First-principles data

r2SCAN gives KSnSb (P6₃mc) a ΔHf of -0.43 eV atom⁻¹. r2SCAN gives SiSn (P3m1) a ΔHf of 0.16 eV atom⁻¹. r2SCAN predicts that UAsS (I4/mmm) (remark: doubtful: it includes the strain energy of another functional's geometry) has a ΔHf of -1.38 eV atom⁻¹. SevenNet-l3i5 (machine-learned potential) predicts that ScCr₂B₆ (P6/mmm) has a ΔHf of -0.55 eV atom⁻¹.